Computed values

formula, symmetry, system, functional, remark, result
m-hafnium(IV) oxide, -, "hydrogen at an interstitial site adjacent to the hafnium vacancy, charge -1, atom: O with 1 H at 0.97 Å and 2 Hf at 2.07 to 2.14 Å, 1.0 Å from the defect", r2SCAN ΔSCF, such values missed their lab check, ΔEB(O 1s) relative to the same site in the perfect lattice 1.28 eV; ΔEB(O 1s) relative to the perfect-crystal O site average 1.04 eV; initial-state contribution to the O 1s core-level shift relative to the same site in the perfect crystal 0.56 eV; final-state contribution to the O 1s core-level shift relative to the same site in the perfect crystal 0.72 eV
Si(111)–SiO2 interface, -, O atom (bonded to 1 H at 0.96 Å and 1 Si at 1.62 Å with an angle of 118°; 4.5 Å into the amorphous SiO2 from the interface) in a stack, r2SCAN ΔSCF on HSE06 geometries, atoms' shifts narrowly missed their lab check; one small model of the interface, oxygen 1s binding energy minus its average over the interior of the amorphous SiO2 layer 0.42 eV
amorphous InGaZnO4 (cooled at 3 K/ps), -, "O atom (neighbours Ga at 1.88 Å (which has 4 O), Ga at 1.92 Å (3 O), Zn at 1.98 Å (4 O), Zn at 2.19 Å (4 O); 2.12 Å from the defect) at an O vacancy (charge 0; the missing O was bonded to 1 In, 1 Ga and 1 Zn; nearest metals Ga at 1.5 Å, Zn at 1.8 Å, In at 1.8 Å, In at 3.4 Å and Zn at 3.4 Å)", HSE06 ΔSCF on r2SCAN geometries, not checked against measurements; a learned potential made the glass, core-electron binding energy shift ΔCEBE of O 1s from the O mean in the defect-free film 0.31 eV
SiO2/4H-SiC(1-100) interface, -, O atom (bonded to 2 Si at 1.64 to 1.65 Å with an angle of 127°; 5.4 Å into the amorphous SiO2 from the interface) in a stack, PBEsol ΔSCF on HSE06 geometries, atoms' shifts narrowly missed their lab check; one small model of the interface, "oxygen 1s binding energy minus its average over the interior of the amorphous SiO2 layer -0.05 eV; O 1s XPS shift (initial-state part, referenced to the average peak position inside the amorphous SiO2 film) -0.06 eV; screening contribution to the O 1s binding energy shift relative to the average in the amorphous SiO2 interior 0.01 eV"
bare NiAl(110), -, "O atom (bonded to C) of intact adsorbed CO, coverage 1.08 per nm²", PBEsol ΔSCF on r2SCAN+rVV10 geometries, not checked against measurements, O 1s binding energy shift relative to O bonded to C in gas-phase CO (work function of the adsorbate-free surface added) -5.49 eV
low quartz (silicon(IV) oxide), -, "substitutional gold impurity at the silicon site, charge -1, atom: O with 1 Si at 1.60 Å and 1 Au at 1.95 Å, 1.9 Å from the defect", r2SCAN ΔSCF, such values missed their lab check, ΔBE(O 1s) vs. defect-free bulk -2.50 eV; O 1s initial-state CLS vs. defect-free bulk -1.54 eV; final-state relaxation contribution to the O 1s BE shift from the perfect-lattice value -0.96 eV
alpha-quartz germanium(IV) oxide, P3_121, "germanium vacancy, charge -2, atom: O with 1 O at 1.48 Å and 1 Ge at 1.82 Å, part of the defect", PBEsol ΔSCF on r2SCAN geometries, "such values missed their lab check; less sure, as charge may have moved towards the hole", ΔBE(O 1s) vs. defect-free bulk 0.23 eV
"amorphous mixed oxide of indium, gallium and zinc in the atomic proportions 5:1:3", -, "O atom (neighbours Ga at 1.83 Å (which has 4 O), In at 2.03 Å (5 O), In at 2.15 Å (6 O)), quenched, defect-free, sample ID 3", HSE06 ΔSCF on r2SCAN geometries, not checked against measurements; a learned potential made the glass, core-electron binding energy shift ΔCEBE of O 1s from the O mean in the defect-free film -0.17 eV
4H-carborundum, P6_3mc, "oxygen at an interstitial site adjacent to a carbon interstitial, 4H polytype, charge 0, on the C site with 4 Si at 1.88 to 1.90 Å, atom: O with 1 C at 1.48 Å and 2 Si at 1.66 to 1.74 Å, part of the defect", r2SCAN ΔSCF, such values missed their lab check, "O 1s binding energy minus that of oxygen substituting for carbon in charge state +2 -1.03 eV; O 1s BE shift due to initial-state effects, relative to the O-on-C defect at q = +2 -1.81 eV; final-state relaxation contribution to the O 1s BE shift (reference: O on the C sublattice at charge +2) 0.78 eV"
"amorphous mixed oxide of indium, gallium and zinc in the atomic proportions 1:2:1", -, "O atom (of a hydroxyl; neighbours Ga at 1.92 Å (which has 4 O), Ga at 1.99 Å (5 O); H at 0.981 Å; 0.98 Å from the defect) at interstitial H (charge +1; as a hydroxyl; nearest metals Ga at 2.4 Å, Ga at 2.4 Å, Ga at 2.7 Å, Ga at 2.8 Å and Ga at 3.2 Å)", LAK ΔSCF on r2SCAN geometries, "a learned potential made the glass; includes a lasting rearrangement of the glass; without the cell's charged background, about 0.2 eV higher per unit of positive charge", core-electron binding energy shift ΔCEBE of O 1s from the O mean in the defect-free film 1.47 eV
amorphous SiO2 on amorphous InGaZnO4 (model 2), -, O atom (bonded to 2 Si at 1.60 to 1.62 Å with an angle of 159°; 2.1 Å from the defect's centre; 2.5 Å into the amorphous SiO2 from the interface) at an O vacancy (charge 0; 0.4 Å into the amorphous SiO2 from the interface) in a stack, r2SCAN ΔSCF on HSE06 geometries, atoms' shifts narrowly missed their lab check; one small model of the interface; includes a wider rearrangement of the stack; includes this model's interface dipole, O 1s CLS vs. mean BE inside defect-free a-InGaZnO4 1.60 eV
hydroxylated m-ZrO2(-111) at a bridging OH coverage of 4.5 nm⁻², -, "O atom (in C2F3O2; bonded to C, and to Zr of the surface) of reacted CF3COOH (split into C2F3O2 (on Zr) and H (on O)), at a coverage of 0.75/nm²", r2SCAN ΔSCF on r2SCAN+rVV10 geometries, not checked against measurements; other products may be lower, O 1s CLS vs. C-bonded O in gas-phase CF3COOH -2.38 eV; initial-state component of the O 1s binding energy shift with respect to O bound to C in gaseous CF3COOH -0.48 eV; final-state contribution to the O 1s core-level shift relative to O bonded to C in gas-phase CF3COOH -1.90 eV
o-Hf0.5Zr0.5O2(100) on a-SiO2, -, O atom (bonded to 2 Hf at 2.11 to 2.23 Å and 2 Zr at 2.13 to 2.22 Å; 2.4 Å from the defect's centre; 5.0 Å into the orthorhombic Hf0.5Zr0.5O2 from the interface) at an O vacancy (charge -2; 5.7 Å into the orthorhombic Hf0.5Zr0.5O2 from the interface) in a stack, PBEsol ΔSCF on HSE06 geometries, atoms' shifts narrowly missed their lab check; one small model of the interface; the alloy is an ordered stand-in, core-level O 1s binding-energy shift (relative to the mean line inside the orthorhombic Hf0.5Zr0.5O2 without the defect) -0.09 eV; initial-state part of the O 1s shift (relative to the mean line inside the orthorhombic Hf0.5Zr0.5O2 without the defect) -0.05 eV; final-state contribution to the O 1s core-level shift relative to the average line inside defect-free orthorhombic Hf0.5Zr0.5O2 -0.04 eV
amorphous Al2O3/amorphous SiO2 heterostructure, -, O atom (bonded to 2 Si at 1.67 to 1.81 Å and 1 Al at 1.89 Å; 4.6 Å from the defect's centre; 0.5 Å into the amorphous Al2O3 from the interface) at an O vacancy (charge +2; 1.7 Å into the amorphous SiO2 from the interface) in a stack, r2SCAN ΔSCF on HSE06 geometries, atoms' shifts narrowly missed their lab check; one small model of the interface; atoms move off their sites; not converged with the cell's size, O 1s CLS vs. mean BE inside defect-free a-Al2O3 3.25 eV
corundum (aluminum(III) oxide), -, "hydrogen at an interstitial site adjacent to a substitutional fluorine impurity at the oxygen site, charge 0, atom: O with 4 Al at 1.89 to 2.02 Å, 2.6 Å from the defect", PBEsol ΔSCF on r2SCAN geometries, such values missed their lab check, ΔBE(O 1s) vs. defect-free bulk 0.21 eV
"amorphous mixed oxide of indium, gallium and zinc in the atomic proportions 3:2:1", -, "O atom (neighbours Ga at 1.82 Å (which has 4 O), Ga at 1.93 Å (4 O), In at 2.08 Å (5 O); 2.7 Å from the defect) at an O vacancy (charge +2; the missing O was bonded to 2 In and 1 Ga; nearest metals In at 2.0 Å, In at 2.4 Å, Ga at 2.6 Å, Ga at 3.0 Å and Ga at 3.4 Å)", LAK ΔSCF on r2SCAN geometries, "not checked against measurements; a learned potential made the glass; without the cell's charged background, about 0.2 eV higher per unit of positive charge", core-electron binding energy shift ΔCEBE of O 1s from the O mean in the defect-free film 0.81 eV
"Si(100)-(2×1), with one OH and one H on each dimer, and every OH on the same side of the row", -, "O atom (bonded to 2 Si of the surface) of reacted N2O (split into N2 (with no bond to the surface) and O (on Si)), coverage 0.85 per nm²", r2SCAN ΔSCF on r2SCAN+rVV10 geometries, not checked against measurements; other products may be lower, O 1s CLS vs. N-bonded O in gas-phase N2O -6.05 eV; initial-state component of the O 1s binding energy shift with respect to O bound to N in gaseous N2O -2.70 eV; final-state contribution to the O 1s core-level shift relative to O bonded to N in gas-phase N2O -3.35 eV
amorphous In-Ga-Zn oxide (In:Ga:Zn = 10:1:1), -, "O atom (of a hydroxyl; neighbours In at 2.11 Å (which has 6 O), In at 2.14 Å (6 O); H at 0.983 Å; 0.98 Å from the defect) at interstitial H (charge -1; as a hydroxyl; nearest metals In at 2.6 Å, Ga at 2.7 Å, In at 2.7 Å, In at 3.1 Å and Zn at 3.2 Å)", HSE06 ΔSCF on r2SCAN geometries, "a learned potential made the glass; metals trap two of the electrons, and in HSE06 such forms are almost never as stable as charge +1; includes a lasting rearrangement of the glass; without the cell's charged background, about 0.2 eV higher per unit of positive charge", core-electron binding energy shift ΔCEBE of O 1s from the O mean in the defect-free film 1.90 eV
TiN(001)/m-ZrO2(010)/TiN(001) (+5.5 O/nm²), -, O atom (bonded to 1 Ti at 1.98 Å and 2 Zr at 2.04 to 2.17 Å; 2.5 Å from the defect's centre; 1.9 Å into the monoclinic ZrO2(010) from the electrode's outer plane) at an O vacancy (2.0 Å into the monoclinic ZrO2(010) from the electrode's outer plane) in a stack, LAK ΔSCF on r2SCAN geometries, atoms' shifts narrowly missed their lab check; one small model of the interface; includes a wider rearrangement of the stack; atoms move off their sites; the defect has rebonded away from its first site, "EB(O 1s, with defect) − EB(O 1s, same atom without defect) 0.51 eV"
amorphous Ga2O3, -, "O atom (of a hydroxyl; neighbours Ga at 1.94 Å (which has 5 O), Ga at 1.97 Å (5 O); H at 0.968 Å; 0.97 Å from the defect) at interstitial H (charge +1; as a hydroxyl; nearest metals Ga at 2.4 Å, Ga at 2.5 Å, Ga at 3.0 Å, Ga at 3.3 Å and Ga at 3.4 Å)", LAK ΔSCF on r2SCAN geometries, "a learned potential made the glass; without the cell's charged background, about 0.2 eV higher per unit of positive charge", core-electron binding energy shift ΔCEBE of O 1s from the O mean in the defect-free film 1.85 eV
o-HfO2(100) on a-SiO2, -, O atom (bonded to 4 Hf at 2.09 to 2.26 Å; 5.3 Å into the orthorhombic HfO2 from the interface) in a stack, PBEsol ΔSCF on HSE06 geometries, atoms' shifts narrowly missed their lab check; one small model of the interface, ΔEB(O 1s) relative to the average in the orthorhombic HfO2 interior 0.26 eV; initial-state part of the O 1s shift (relative to the mean line inside the orthorhombic HfO2) 0.22 eV; final-state (screening) part of the O 1s shift (relative to the mean line inside the orthorhombic HfO2) 0.04 eV
amorphous Al2O3/amorphous Si3N4 heterostructure, -, O atom (bonded to 3 Al at 1.77 to 1.89 Å; 4.1 Å into the amorphous Al2O3 from the interface) in a stack, HSE06 ΔSCF, atoms' shifts narrowly missed their lab check; one small model of the interface, oxygen 1s binding energy minus its average over the interior of the amorphous Al2O3 layer 0.08 eV
zinc monoxide (ZnO), -, "substitutional sulfur impurity at the oxygen site adjacent to a substitutional sodium impurity at the zinc site, charge +3, atom: O with 1 S at 1.63 Å, 2 Zn at 2.13 to 2.15 Å and 1 Na at 2.29 Å, 1.5 Å from the defect", HSE06 ΔSCF on r2SCAN geometries, such values missed their lab check, ΔBE(O 1s) vs. defect-free bulk 2.85 eV
amorphous In-Ga mixed oxide with a molar In-to-Ga ratio of 1:1, -, "O atom (neighbours Ga at 1.86 Å (which has 4 O), In at 2.12 Å (5 O), In at 2.24 Å (6 O), In at 2.59 Å (6 O)), quenched, defect-free, sample ID 2", r2SCAN ΔSCF, not checked against measurements; a learned potential made the glass, core-electron binding energy shift ΔCEBE of O 1s from the O mean in the defect-free film 0.13 eV
HfO2/SiO2 (La-doped) on Si(001), -, O atom (bonded to 2 Si at 1.63 to 1.67 Å with an angle of 135°; 3.5 Å from the defect's centre; 0.9 Å into the amorphous SiO2 from the Si/SiO2 interface at the channel's lower face) at a Si dangling bond (backed by three Si) (charge 0; spin moment 1 μB; 0.7 Å into the Si from the Si/SiO2 interface at the channel's lower face) in a stack, r2SCAN ΔSCF on HSE06 geometries, atoms' shifts narrowly missed their lab check; one small model of the interface; the mean of any spin-split line, "EB(O 1s, with defect) − EB(O 1s, same atom without defect) -0.02 eV"
bare C54-TiSi2(001), -, "O atom (bonded to C, and to Ti of the surface) of intact adsorbed CoCp(CO)2, coverage 0.64 per nm²", RPBE ΔSCF on r2SCAN+rVV10 geometries, "not checked against measurements; the thin slab distorts; the surface is metastable, as it has a lower form; at best metastable, as a reacted form is lower; a bond of the surface opens", "core-level O 1s binding-energy shift (relative to O bonded to C in gaseous CoCp(CO)2, after adding the adsorbate-free surface's work function) -3.67 eV"
amorphous Ga-Zn oxide (Ga:Zn = 1:5), -, "O atom (neighbours Ga at 1.85 Å (which has 4 O), Zn at 1.88 Å (4 O), Zn at 1.91 Å (4 O)), defect-free, quenched sample 2", HSE06 ΔSCF on r2SCAN geometries, not checked against measurements; a learned potential made the glass, core-electron binding energy shift ΔCEBE of O 1s from the O mean in the defect-free film -0.04 eV
"amorphous mixed oxide of indium, gallium and zinc in the atomic proportions 2:1:1", -, "O atom (of a hydroxyl; neighbours In at 2.13 Å (which has 5 O), In at 2.27 Å (6 O); H at 0.969 Å; 0.97 Å from the defect) at interstitial H (charge -1; as a hydroxyl; nearest metals In at 2.6 Å, In at 2.7 Å, Zn at 2.8 Å, Ga at 2.8 Å and Zn at 3.2 Å)", HSE06 ΔSCF on r2SCAN geometries, "a learned potential made the glass; it may ionize in a larger cell; metals trap two of the electrons, and in HSE06 such forms are almost never as stable as charge +1; without the cell's charged background, about 0.2 eV higher per unit of positive charge", core-electron binding energy shift ΔCEBE of O 1s from the O mean in the defect-free film 1.42 eV
a-Al2O3/SnO(001), -, O atom (bonded to 3 Al at 1.75 to 1.86 Å; 0.8 Å into the amorphous Al2O3 from the interface) in a stack, HSE06 ΔSCF on HSE06+D3(BJ) geometries, atoms' shifts narrowly missed their lab check; one small model of the interface; includes this model's interface dipole, O 1s XPS peak shift toward higher binding energy from the average position inside the SnO 1.43 eV
Al2O3-on-Al0.25Ga0.75N heterostructure with (0001) substrate orientation, -, O atom (bonded to 3 Al at 1.72 to 1.93 Å; 3.0 Å from the defect's centre; 5.4 Å into the amorphous Al2O3 from the interface at the Ga face (0001) of Al0.25Ga0.75N) at an O vacancy (charge +2; 4.8 Å into the amorphous Al2O3 from the interface at the Ga face (0001) of Al0.25Ga0.75N) in a stack, r2SCAN ΔSCF on HSE06 geometries, atoms' shifts narrowly missed their lab check; one small model of the interface; the glass has partly ordered; includes a wider rearrangement of the stack, O 1s CLS vs. mean BE inside defect-free a-Al2O3 1.70 eV
amorphous In-Zn oxide (In:Zn = 1:3), -, "O atom (neighbours Zn at 1.98 Å (which has 3 O), Zn at 1.98 Å (4 O), Zn at 2.00 Å (4 O), In at 2.13 Å (6 O); 3.24 Å from the defect) at interstitial H (charge -1; as H on metal; nearest metals Zn at 1.6 Å, Zn at 1.7 Å, Zn at 2.6 Å, Zn at 2.6 Å and Zn at 2.8 Å)", LAK ΔSCF on r2SCAN geometries, "not checked against measurements; a learned potential made the glass; usually not the lowest form at this charge; includes a lasting rearrangement of the glass; without the cell's charged background, about 0.2 eV higher per unit of positive charge", core-electron binding energy shift ΔCEBE of O 1s from the O mean in the defect-free film 0.59 eV
rutile tin(IV) oxide, P4_2/mnm, "substitutional scandium impurity at the tin site, charge -1, atom: O with 2 Sn at 2.02 to 2.04 Å and 1 Sc at 2.10 Å, 2.1 Å from the defect", HSE06 ΔSCF on r2SCAN geometries, such values missed their lab check, ΔBE(O 1s) vs. defect-free bulk -0.88 eV